According to DFT-r2SCAN, the (101) face of CaGe(PO4)2 (space group C2/m, #12) (terminated by 2 O, with 2 O and P beneath) has an outward displacement of the outermost O atoms relative to the slab centre of -0.21 Å. According to DFT-r2SCAN, the (100) face of SrBr2·H2O (space group Pnma, #62) (Br-terminated, with BrH beneath) has an outward displacement of the outermost Br atoms relative to the slab centre of -0.01 Å. According to r2SCAN+rVV10, the (011) face of SrSn4Te5 (space group Immm, #71) (terminated by a half-occupied layer of Te, with Sn, Te, Sn, Te and Sr beneath) has an outward displacement of the outermost Te atoms relative to the slab centre of 0.08 Å. At the r2SCAN+rVV10 level, the (110) face of Sr4BiSbO (space group I4mm, #107) (terminated by a half-occupied layer of Sr, with Sr2BiSbO beneath) shows an outward displacement of the outermost Sr atoms relative to the slab centre of -0.24 Å.